Task: estimate the r2SCAN result for Y4Bi3Sb (space group Pm-3m) (+1.5% shear strain between [110] and [001]).
Answer: E_strain 0.357 meV atom⁻¹ and stress in shear 0.237 GPa

Task: estimate the PBE+D3(BJ) result for 3R-MoS2 (space group R3m) (+0.75% biaxial strain in the (0001) plane).
Answer: E_strain 1.534 meV atom⁻¹ and mean in-plane normal stress in the tension-positive convention 2.071 GPa

Q: What does PET-OMat-S (machine-learned potential) give for MnFe2Ni9 (space group P4/mmm) (+0.8% biaxial strain in the (001) plane)?
A: The E_strain is 0.980 meV atom⁻¹ and the mean in-plane normal stress in the tension-positive convention is 1.732 GPa.

Task: estimate the PET-OMat-S+D3(BJ) (machine-learned potential) result for zinc-blende CdTe (space group F-43m) (+2.4% uniaxial strain along [001]).
Answer: E_strain 1.150 meV atom⁻¹ and σ (uniaxial, tension positive) 0.487 GPa

Q: What does PET-OMat-S (machine-learned potential) give for TiCo (space group Pm-3m) (-3% biaxial strain in the (001) plane) (remark: not the ground state)?
A: The E_strain is 11.50 meV atom⁻¹ and the mean in-plane normal stress in the tension-positive convention is -3.392 GPa.

Task: estimate the PET-MAD-S 1.6 (machine-learned potential) result for TiVSi4 (space group Amm2) (+3.6% biaxial strain in the (001) plane).
Answer: E_strain 37.52 meV atom⁻¹ and mean in-plane normal stress in the tension-positive convention 11.66 GPa

Task: estimate the PBEsol result for MgLa2O4 (space group I4/mmm) (+2.25% shear strain between [110] and [001]).
Answer: E_strain 1.700 meV atom⁻¹ and stress in shear 1.813 GPa

Q: What does PET-OMAD-S (machine-learned potential) give for Pb2GaSbO6 (space group P4/mmm) (-2% biaxial strain in the (100) plane)?
A: The E_strain is 9.875 meV atom⁻¹ and the mean in-plane normal stress in the tension-positive convention is -6.580 GPa.

Task: estimate the MACE-MPA-0 (machine-learned potential) result for ZnNi2O4 (space group Imma) (-2.25% uniaxial strain along [100], other dimensions held) (remark: doubtful).
Answer: E_strain 3.988 meV atom⁻¹ and σ (uniaxial, tension positive) -5.698 GPa

Q: What does LDA give for ordered Mg0.25Zn0.75O (space group Amm2) (+1.5% uniaxial strain along [001])?
A: The E_strain is 0.951 meV atom⁻¹ and the σ (uniaxial, tension positive) is 1.685 GPa.

Task: estimate the PET-OMat-S (machine-learned potential) result for Lu2Ni3Si5 (space group Ibam) (+2% uniaxial strain along [010]).
Answer: E_strain 2.638 meV atom⁻¹ and σ (uniaxial, tension positive) 2.833 GPa

Q: What does EAM (force field) give for Fe5Co2PdNi2 (space group P4/mmm) (-1.5% uniaxial strain along [001]) (remark: doubtful: it relaxed to a cell whose proportions differ from the given one's by over 8%)?
A: The E_strain is 0.341 meV atom⁻¹ and the σ (uniaxial, tension positive) is -0.650 GPa.